First-principles data

CaMg4Au2 in P42/mnm, (001) surface, 4.4 Å film | v2-sregTM | density of states within about 0.2 eV of the Fermi level: 0.494 states/eV per atom
V4NiGa in Cmmm, (100) surface, 7.8 Å film | r2SCAN+rVV10 | density of states within about 0.2 eV of the Fermi level: 0.970 states/eV per atom